Calculated properties

Rh₂B in Pnma | WC | density of states within about 0.4 eV of the Fermi energy: 0.760 states/eV per atom
BaV₂P₂ in I4/mmm | AM05 | density of states within about 0.4 eV of the Fermi energy: 0.700 states/eV per atom
SrRhCoSi2 in I-4m2, Ni substituting for Si, 1 in 10 | rVV10 | density of states within about 0.4 eV of the Fermi energy: 0.537 states/eV per atom
Rb₂AgBr₃Cl in Amm2 | r²SCAN+rVV10 | density of states within about 0.4 eV of the Fermi energy: 0.341 states/eV per atom